| formula | space group | functional | net magnetic moment μ [μB per atom] |
|---|---|---|---|
| lithium tungstate-IV | - | r²SCAN+rVV10 | 0.00 |
| NaSbTe₂ | #9 | r²SCAN+rVV10 | 0.00 |
| LiHgBS3 | Cc | r²SCAN+rVV10 | 0.00 |
| Bi₂Ti₂S₅ | #187 | r²SCAN+D4 | 0.00 |